monoclinic (P21/c) HfO2 with Si on 3.12% of the cation sites and uncompensated vacancies on 3.12% of the O sites, stress-free, one quasi-random Hf31SiO62 cell; r²SCAN+rVV10; effective coordination number of Si: 2.0; mean bond length of Si: 1.748 Å; effective coordination number of Hf: 6.6; mean bond length of Hf: 2.120 Å; effective coordination number of O: 3.4; mean bond length of O: 2.113 Å